Calculated properties

[DFT (r2SCAN)] ScHf2Pd3 (space group Imma): plasma energy ħω_p = 3.94 eV, rms band velocity at the Fermi level = 3.72 ×10⁵ m/s, λ × ρ_0 = 12.8 ×10⁻¹⁶ Ω m², lowest plasma frequency ω_p = 3.44 eV, maximum plasma frequency = 4.49 eV, ρλ product along the best axis = 9.83 ×10⁻¹⁶ Ω m²
[DFT (r2SCAN)] tetragonal Ni-Ir compound Ni₂Ir (space group I4/mmm, No. 139): mean Bader charge on nickel atoms = 0.15 e, mean Bader charge on iridium atoms = -0.31 e
[DFT (r2SCAN)] orthorhombic Pd-Cu-Al compound Pd₆CuAl₂ (space group Fmmm, No. 69): mean atomic volume = 14 Å3/atom
[DFT (r2SCAN)] orthorhombic La-Co-Ga compound LaCo₂Ga (space group Pmma, No. 51): E_form = -0.3 eV per atom
[DFT (r2SCAN)] hexagonal Eu₂Co₁₂P₇ (europium cobalt phosphide) (space group P6̄, No. 174): E_form = -0.6 eV per atom
[DFT (r2SCAN)] hexagonal Y-Pt-Sn compound YPt₂Sn (space group P6₃/mmc, No. 194): L* (CIELAB colour) = 71, colour parameter a* = 8, b* = 10, chroma C* = 13
[DFT (r2SCAN)] orthorhombic Ba-Sr-Al compound BaSrAl (space group Cmcm, No. 63): μ_Ba = 0.07 Bohr magnetons, μ_Sr = 0.03 Bohr magnetons, μ_Al = 0.05 Bohr magnetons
[DFT (r2SCAN)] BaTaAsO6 (space group P312): 5p orbital population per Ba atom (occupied states) = 5.9, centroid of the occupied Ba 5p PDOS (E_VBM = 0) = -9.96 eV, 5d orbital population per Ta atom (occupied states) = 2.3, centroid of the occupied Ta 5d PDOS (E_VBM = 0) = -3.33 eV, 4s orbital population per As atom (occupied states) = 0.6, centroid of the occupied As 4s PDOS (E_VBM = 0) = -8.55 eV
[DFT (r2SCAN)] trigonal NaAgTcF₆ (sodium silver technetium fluoride) (space group P3̄1c, No. 163): electron DOS effective mass = 15 m_0, N_c at 300 K = 1.4e+21 cm⁻³, separation between the lowest conduction band and the next one of the same spin = 0.00 eV, hole effective mass = 16 m_0, m_dh* = 15 m_0, hole effective density of states (Nv) at 300 K = 1.5e+21 cm⁻³
[r2SCAN+rVV10] C7H7CaNO6 (space group C2/c): a-axis hole effective mass = 3.7 m_0, effective hole mass parallel to b = 6.3 m_0
[DFT (r2SCAN)] cubic Mg-Rh-Pt-Al compound MgRhPtAl (space group F4̄3m, No. 216): L* (CIELAB colour) = 77, colour parameter a* = 0.00, b* = 13, chroma C* = 13
[DFT (r2SCAN)] trigonal NaLi₂CeSb₂ (sodium lithium cerium antimonide) (space group P3̄m1, No. 164): mean Bader atomic volume of sodium = 9.6 Å3, mean Bader atomic volume of lithium = 4.0 Å3, mean Bader atomic volume of cerium = 24.2 Å3, mean Bader atomic volume of antimony = 52.0 Å3
[DFT (r2SCAN)] orthorhombic Hf-Pd-Cu compound HfPd₆Cu₅ (space group Cmmm, No. 65): imaginary part of the dielectric constant due to interband transitions at 3 eV = 13, imaginary part of the dielectric constant due to interband transitions at 5 eV = 6.6
[DFT (r2SCAN)] hexagonal Sc-V-Fe compound Sc₂VFe₃ (space group P6₃/mmc, No. 194): resistivity × MFP, worst axis = 21.8 ×10⁻¹⁶ Ω m², transport spin polarization P_t = 45 %
[DFT (r2SCAN)] Y4Zn5Si6 (space group Cmc21): resistivity × MFP, worst axis = 236 ×10⁻¹⁶ Ω m²
[r2SCAN+U] monoclinic AgCrF₄ (silver chromium fluoride) (space group P2₁/c, No. 14): mean atomic volume = 13 Å3/atom
[DFT (r2SCAN)] tetragonal AlAu₂InPd₂Ti₂ (space group P4̄m2, No. 115): mean atomic volume = 16 Å3/atom
[r2SCAN+rVV10 shifted to the HSE06 gap] C10H11N3O5 (space group P-1): photon energy hν at the 1 per micron onset of direct absorption = 3.33 eV, calculated E_onset − E_g = 0.07 eV, photon energy hν at the 10 per micron onset of direct absorption = 3.96 eV, absorption coefficient at 589 nm from direct transitions = 0.00 per μm, η_max of an ideal 0.5 μm thick solar cell (direct transitions only) = 2.0 %
[DFT (r2SCAN)] triclinic Sr₂AcReO₆ (strontium actinium rhenium oxide) (space group P1̄, No. 2): size of the spin moment per rhenium atom with spin-orbit interaction included = 0.86 Bohr magnetons
[r2SCAN+rVV10] Cs4NpPu3Se8 (space group R-3m): Np–Se nearest-neighbor distance = 2.95 Å, Pu–Se nearest-neighbor distance = 2.95 Å, Cs–Se nearest-neighbor distance = 3.59 Å
[DFT (r2SCAN)] tetragonal NdRu₄B₄ (neodymium ruthenium boride) (space group I4₁/acd, No. 142): 450 nm reflectance = 53 %, 550 nm reflectance = 56 %, 633 nm reflectance = 57 %, 650 nm reflectance = 57 %
[r2SCAN+rVV10] LaSnSb2 (space group C2221): ⟨ε_2^inter⟩ (800–2500 nm) = 25
[DFT (r2SCAN)] tetragonal Ta-V-Ir compound TaV₂Ir (space group P4₂/mmc, No. 131): resistivity × MFP, worst axis = 15.2 ×10⁻¹⁶ Ω m²
[DFT (r2SCAN)] tetragonal Cr-Ni-Cu compound CrNi₁₂Cu₃ (space group P4/mmm, No. 123): 3d orbital population per Cr atom (occupied states) = 5.1, occupied Cr 3d band centre relative to E_F = -2.55 eV, 3d orbital population per Ni atom (occupied states) = 8.8, occupied Ni 3d band centre relative to E_F = -2.02 eV, 3d orbital population per Cu atom (occupied states) = 9.7, occupied Cu 3d band centre relative to E_F = -3.04 eV
[DFT (r2SCAN)] tetragonal Hf-Mo-Ni compound Hf₂MoNi (space group P4/mmm, No. 123): optical dielectric constant (real part, 633 nm) = -1.0, imaginary part of the relative permittivity at 633 nm = 20
[DFT (r2SCAN)] orthorhombic As₄SeY₅ (space group Immm, No. 71): Y–As nearest-neighbor distance = 2.84 Å, Y–Se nearest-neighbor distance = 2.90 Å
[r2SCAN+U] monoclinic Ca₃LuTi₄O₁₂ (calcium lutetium titanium oxide) (space group Pm, No. 6): electronic density of states at the Fermi level N(E_F) = 0.16 per eV per atom
[DFT (r2SCAN)] LaRh2P (space group Cmmm): bulk modulus K = 148 GPa
[DFT (r2SCAN)] orthorhombic PbMgF₄ (lead magnesium fluoride) (space group Cmc2₁, No. 36): 6s orbital population per Pb atom (occupied states) = 1.9, centroid of the occupied Pb 6s PDOS (E_VBM = 0) = -4.02 eV, 6p orbital population per Pb atom (occupied states) = 0.7, centroid of the occupied Pb 6p PDOS (E_VBM = 0) = -2.99 eV, 2p orbital population per F atom (occupied states) = 5.7, centroid of the occupied F 2p PDOS (E_VBM = 0) = -2.22 eV
[r2SCAN+U+rVV10] rhombohedral Cs₃Rb₃MnCl₈ (cesium rubidium manganese chloride) (space group R3̄m, No. 166): cesium electric field gradient (V_zz) = -8.94 ×10²¹ V/m², EFG asymmetry parameter η at the Cs site = 0.91, absolute value of eQV_zz/h at the cesium nucleus = 0.741 MHz, highest nuclear quadrupole resonance frequency of cesium = 0.145 MHz, rubidium electric field gradient (V_zz) = 4.51 ×10²¹ V/m², EFG asymmetry parameter η at the Rb site = 0.49
[DFT (r2SCAN)] CaCuAu4Ga2 (space group R-3m): 3d orbital population per Cu atom (occupied states) = 9.8, occupied Cu 3d band centre relative to E_F = -2.55 eV, 5d orbital population per Au atom (occupied states) = 9.7, occupied Au 5d band centre relative to E_F = -4.93 eV, 4s orbital population per Ga atom (occupied states) = 1.5, occupied Ga 4s band centre relative to E_F = -6.49 eV
[hybrid DFT (HSE06)] trigonal LiBiHgF₆ (lithium bismuth mercury fluoride) (space group P3̄1c, No. 163): calculated direct gap E_g^dir = 4.77 eV, calculated fundamental gap including spin–orbit effects = 4.07 eV, calculated spin-orbit-corrected direct band-gap energy = 4.51 eV